Calculated properties

Compound, Space group, System, Functional, Remark, Result, observed
FeI3, P63/mcm, on the lattice of RuI3, r²SCAN+rVV10, doubtful, electronic density of states near the Fermi level (within about 0.2 eV) 0.584 states/eV per atom, -
Ir₂Ta₃Ti₃, No. 155, at the lattice parameters of Zr₃Ti₃Ir₂, PBEsol+SOC, -, electronic density of states near the Fermi level (within about 0.2 eV) 0.871 states/eV per atom, -
D022 VPt3, I4/mmm, +2.4% biaxial strain in the (001) plane, optB88-vdW, -, electronic density of states near the Fermi level (within about 0.2 eV) 0.934 states/eV per atom; mean carrier speed at the Fermi energy 2.872 10⁵ m/s; near-E_F spin polarization 28.74 %; maximum site-projected spin moment 0.497 μB, "unstrained VPt3 (phase not stated): ordered moment = 1 μB (for V, 1.7 K, atomically ordered)"
hexagonal CW, -, "under uniaxial strain of +2.4% in the [11̄00] direction, other dimensions fixed", DFT-LDA, -, electronic density of states near the Fermi level (within about 0.2 eV) 0.156 states/eV per atom; mean carrier speed at the Fermi energy 5.337 10⁵ m/s; energy relative to the unstrained structure 12.91 meV atom⁻¹; stress along the uniaxial loading direction (positive for tension) 16.85 GPa, -
Mo₂N₂RuSi, No. 99, -, TM, -, electronic density of states near the Fermi level (within about 0.2 eV) 0.757 states/eV per atom, -
Co₃Ni₃RuTi, No. 38, at the lattice parameters of TiRuNi₃Al₃, OFR2, -, electronic density of states near the Fermi level (within about 0.2 eV) 1.250 states/eV per atom; near-E_F spin polarization -67.11 %; maximum site-projected spin moment 1.808 μB, -
AlInPt, No. 129, -, WC, -, electronic density of states near the Fermi level (within about 0.2 eV) 0.385 states/eV per atom, -
Ca5PdAg4, P4/mmm, +1% uniaxial strain along [100], DFT-LDA, -, electronic density of states near the Fermi level (within about 0.2 eV) 0.586 states/eV per atom; energy relative to the unstrained structure 0.395 meV atom⁻¹; stress along the uniaxial loading direction (positive for tension) 0.410 GPa, -